Calculated properties

trigonal In₂Mg₂SSe₄ (P3̄m1) by r²SCAN+rVV10 => κ-weighted median phonon MFP (r2SCAN, BTE, 300 K) 25.1 nm, Γ_4ph/Γ_total of heat-carrying phonons at room temperature (r2SCAN, BTE) 18.2 %
PrGeH (Cmcm) by DFT (r2SCAN) => κ-weighted median phonon MFP (r2SCAN, BTE, 300 K) 35.2 nm, Γ_4ph/Γ_total of heat-carrying phonons at room temperature (r2SCAN, BTE) 8.5 %